First-principles data

Task: estimate the r²SCAN+rVV10 result for an O atom (bonded to C, and to 2 Mo of the surface) of intact adsorbed benzaldehyde on p(2×1)-O/Mo(110) (0.5 ML, threefold hollow) (adsorbed at an areal density of 0.89/nm²).
Answer: d_O-C 1.41 Å, min. O-Mo bond length (to surface) 2.10 Å, d_max(O–Mo) to the surface 2.18 Å and height z (z = 0 at the top heavy atom of the adsorbate-free surface) 0.6 Å

Task: estimate the r²SCAN+rVV10 result for an O atom (in a molecule with no bond to the surface; bonded to C; accepting 2 H bonds from O) of intact adsorbed MeCHO on silanol-terminated SiO2 (α-cristobalite, (101) face) with 4.9 single ≡Si–OH sites per nm² (adsorbed at an areal density of 0.61/nm²) (remark: at best metastable, as a reacted form is lower).
Answer: d_O-C 1.22 Å, shortest H···acceptor distance among hydrogen bonds accepted from O 1.75 Å and height z (z = 0 at the top heavy atom of the adsorbate-free surface) 1.3 Å

Q: What does r²SCAN+rVV10 give for an O atom (bonded to C and Hf; one of 4 alike) of intact adsorbed Hf(OEt)4 on NH2/NH-terminated β-Si3N4(0001) with 6.0 NH2 nm⁻² and 6.0 NH nm⁻² (adsorbed at an areal density of 0.67/nm²)?
A: The d_O-C is 1.40 Å, the d_O-Hf is 1.95 Å and the height z (z = 0 at the top heavy atom of the adsorbate-free surface) is 2.4 Å.

Task: estimate the r²SCAN+rVV10 result for an O atom (in C4H10AlO; bonded to C and Al, and to Al of the surface) of reacted AlMe2(OiPr) (split into C4H10AlO (on Al and O) and CH3 (on Al)) on pristine α-Al2O3(0001) (adsorbed at an areal density of 0.73/nm²) (remark: other products may be lower).
Answer: d_O-C 1.45 Å, d_O-Al 1.90 Å, interatomic distance of the O-Al bond (adsorbate to substrate) 1.86 Å and height z (z = 0 at the top heavy atom of the adsorbate-free surface) 1.9 Å

Task: estimate the r²SCAN+rVV10 result for an O atom (in CO2; bonded to C, and to Hf of the surface) of reacted CO2 (turned into CHO3 (with OH from the slab, on Hf)) on amorphous HfO2 with 6.7 OH per nm² (coverage 0.84 per nm²) (remark: one small patch, and a learned potential made the glass; other products may be lower).
Answer: d_O-C 1.30 Å, interatomic distance of the O-Hf bond (adsorbate to substrate) 2.03 Å and height z (z = 0 at the top heavy atom of the adsorbate-free surface) -1.2 Å

Task: estimate the r²SCAN+rVV10 result for an O atom (in C5H9O2; bonded to C, and to Si of the surface; accepting an H bond from O) of reacted acetylacetone (enol) (turned into C5H9O2 (with H from the slab, on Si)) on Si(110), with one H on each top Si atom (coverage 0.80 per nm²) (remark: other products may be lower).
Answer: d_O-C 1.46 Å, interatomic distance of the O-Si bond (adsorbate to substrate) 1.67 Å, accepted H-bond length (H···acceptor, O donor) 2.02 Å and height z (z = 0 at the top heavy atom of the adsorbate-free surface) 1.3 Å

Q: What does r²SCAN+rVV10 give for an O atom (bonded to C; one of 3 alike) of intact adsorbed dicobalt hexacarbonyl tert-butylacetylene on clean RuAl(110) (adsorbed at an areal density of 1.00/nm²) (remark: at best metastable, as a reacted form is lower)?
A: The d_O-C is 1.14 Å and the height z (z = 0 at the top heavy atom of the adsorbate-free surface) is 3.2 Å.

Q: What does r2SCAN meta-GGA give for interstitial O next to interstitial O in 4H-SiC in P63mc (4H polytype, charge 0, Cs symmetry)?
A: The d_min(O–C) at the defect is 1.390 Å, the 2nd smallest bond length r(O–C) at the defect centre is 1.421 Å and the total spin magnetic moment is 0 Bohr magnetons.